(11-20)-oriented Ge1 Si2 Sn1 surface in P3m1, 8.2 Å film, hydrogen-capped
functional: DFT-PBE
ionisation energy: 4.77 eV

In2 S1 Se1, antimony incorporated on the selenium sublattice (Sb_Se) in a sheet, 11.1% Sb
functional: hybrid DFT (HSE06)
remark: doubtful: the k-mesh, or the interpolation on it, may be too coarse
ionisation energy: 5.77 eV

(110)-oriented N5 Sc4 Y1 surface in I4/m, 10.2 Å film
functional: DFT-PBEsol
ionisation energy: 3.90 eV

As2 Br2 Hf1 Ti1 in Pm, 2D sheet, 2 layers
functional: rVV10
remark: doubtful
ionisation energy: 4.48 eV

(110)-oriented dimagnesium plumbide surface in Fm-3m, 4.9 Å film
functional: DFT (r2SCAN)
ionisation energy: 3.77 eV

orthorhombic tridymite (silicon(IV) oxide) in C222_1, (110) surface, 13.1 Å film
functional: DFT-PBEsol
ionisation energy: 6.46 eV
lab value: SiO2 (amorphous): ionisation energy = 9.4 eV

(11-20)-oriented As2 Mg1 Sn1 surface in R3m, 4.3 Å film
functional: BLYP
ionisation energy: 5.14 eV

(11-20)-oriented Bi1 Li2 Nb1 O6 surface in R-3, 10.3 Å film
functional: DFT-PBE
ionisation energy: 7.11 eV

Hg2SeTe in R3m, (11-20) surface, 6.9 Å film
functional: HSE03
ionisation energy: 5.45 eV

(11-20)-oriented Ge1 Si1 surface in P3m1, 7.9 Å film, hydrogen-capped
functional: rev-vdW-DF2
ionisation energy: 4.78 eV

gamma-InSe in R3m, sheet, 1 layer
functional: PBE+D4
ionisation energy: 6.02 eV

(010)-oriented diniobium pentoxide surface in Pmmn, 12.9 Å film
functional: r2SCAN+rVV10
ionisation energy: 6.09 eV
lab value: Nb2O5 (phase not stated): ionisation energy = 7.79 eV